Simulation summary

[HSE06 + Boltzmann transport with a constant mean free path] Y3Au2 [P4/mbm], r2SCAN structure (remark: the same calculation in r2SCAN missed its lab check): ordinary weak-field Hall coefficient at 295 K (negative if electron-like) (field along a) = -0.381 ×10⁻¹⁰ m³/C, ordinary weak-field Hall coefficient at 295 K (negative if electron-like) (field along c) = 14.5 ×10⁻¹⁰ m³/C, ordinary weak-field Hall coefficient at 295 K (negative if electron-like) (averaged over directions) = 4.58 ×10⁻¹⁰ m³/C
[r²SCAN+rVV10] SiH(NMe2)3 adsorbed on bare Co(0001), coverage 1.19 per nm², intact (remark: this method missed its lab check; at best metastable, as a reacted form is lower in r2SCAN+rVV10): adsorption energy (negative if bound) = -1.38 eV